When MnCoAl2 in P4/mmm, No. 123 is calculated with r2SCAN meta-GGA, the cell volume per atom is 12 Å³/atom.
When Hg3V2O6 in P-1, No. 2 is calculated with r2SCAN meta-GGA, the heat of formation is -1.7 eV per atom.
When a (10-10)-oriented surface of Li2Ag in P6/mmm, No. 191 is calculated with DFT (PBEsol), the surface energy γ is 0.7 J m⁻².
We ran r2SCAN meta-GGA on Li2Si3O7 in Cmc2_1, No. 36 and found that its mass density is 2.49 g/cc, its E_compound − E_competing phases is 21 meV/atom and its cohesive energy (E_coh) is 5.95 eV per atom.
When HfTi5Sb2 in P-4m2, No. 115 is calculated with r2SCAN meta-GGA, the magnetic moment is 0.6 μB/atom.
We ran r2SCAN+rVV10 on Li2HfP2 in P-3m1 and found that its shear modulus G is 57 GPa and its Young's modulus is 135 GPa.
We ran HSE06 hybrid DFT on Ga3Al6Sb5As4 in Imm2, No. 44 and found that its theoretical min. direct gap is 1.08 eV.
When SrCu10O6 in P2_1/c, No. 14 (temperature: 300) is calculated with r2SCAN+U, the κph ∥ c (300 K, BTE, r2SCAN with Hubbard U) is 0.96 W/m-K.
When Ag3Sn3Ge2P6 in I-43m is calculated with r2SCAN+rVV10, the mass density is 5.45 g/cc, the E_compound − E_competing phases is 59 meV/atom and the cohesive energy (E_coh) is 3.53 eV per atom.
We ran Boltzmann equation in the hybrid HSE06 on BaB2C8 in Cm, No. 8 (temperature: 300) and found that its average lattice thermal conductivity at 300 K from the Boltzmann transport equation (HSE06) is 61.30 W/m-K, its mode-averaged relative phonon linewidth ⟨Γ/ω⟩ (HSE06 + BTE, 300 K) is 0.89 % and its κC/(κP + κC) at 300 K (phonon BTE, HSE06) is 1.18 %.
When HfSn3O8 in P2/m, No. 10 is calculated with r2SCAN meta-GGA, the heat of formation is -2.3 eV per atom.
We ran r2SCAN meta-GGA on Mn2CoNi4Cu in I4/mmm, No. 139 and found that its B0 is 176 GPa.